r²SCAN predicts that SrY2Ge2 [No. 127] has a heat of formation of -0.68 eV atom⁻¹.
r²SCAN gives Tl6RuO6 [No. 148] an absolute value of the spin moment μ_S at the Ru site (SOC included) of 1.15 Bohr magnetons and a net spin moment with SOC of 1.98 μB per formula unit.
r²SCAN gives FePt6Au [No. 123] a real dielectric function ε_1(633 nm) of -18 and an imaginary part of the dielectric function at 633 nm of 28.
r²SCAN gives skutterudite Sn3Ir2S3 a shortest Ir–S distance of 2.41 angstrom, a shortest Sn–Ir distance of 2.55 angstrom and a shortest Sn–S distance of 2.56 angstrom.
r2SCAN+rVV10 gives Tl3AcBi2Te6 [C2/m] a heat of formation of -0.66 eV atom⁻¹.
r²SCAN gives inverse perovskite Tm3InN a modulus of rigidity of 77.5 GPa, an elastic modulus of 185 GPa, a Poisson's coefficient ν of 0.20, a mass per unit volume of 10.2 g cm⁻³, a bulk modulus of 101 GPa and a universal anisotropy of 0.01.
r²SCAN predicts that MgIn4 [No. 5] has a ρλ along the worst axis of 15.2 ×10⁻¹⁶ Ω m².
r²SCAN predicts that neodymium gallium garnet (Nd3Ga5O12) (remark: 4f levels left out) has a calculated minimum direct band gap of 3.88 eV.
r2SCAN+rVV10 predicts that K2NaP [No. 194] has a 3p orbital population per K atom (occupied states) of 6.0, an occupied K 3p band center relative to the valence band maximum of -14.64 eV, a 3p orbital population per P atom (occupied states) of 4.8 and an occupied P 3p band center relative to the valence band maximum of -0.49 eV.
r²SCAN predicts that GdNi3Al9 [No. 155] has a 5d orbital population per Gd atom (occupied states) of 2.6, a barycentre of the filled part of the Gd 5d band referenced to the Fermi energy of -2.38 eV, a 4f orbital population per Gd atom (occupied states) of 7.0, a barycentre of the filled part of the Gd 4f band referenced to the Fermi energy of -4.86 eV, a 3d orbital population per Ni atom (occupied states) of 8.9 and a barycentre of the filled part of the Ni 3d band referenced to the Fermi energy of -2.53 eV.
r2SCAN+rVV10 gives C28H32N2O4S4 [P-1] a 2p orbital population per N atom (occupied states) of 3.4, an occupied N 2p band center relative to the valence band maximum of -4.32 eV, a 3p orbital population per S atom (occupied states) of 2.8 and an occupied S 3p band center relative to the valence band maximum of -3.39 eV.
r²SCAN gives V3AuC [Pm-3m] a σ_abs/V for a small spherical nanoparticle in water at λ = 400–700 nm of 12 μm²/μm³ and a σ_abs/V for a small spherical nanoparticle in water at λ = 700–1350 nm of 3.5 μm²/μm³.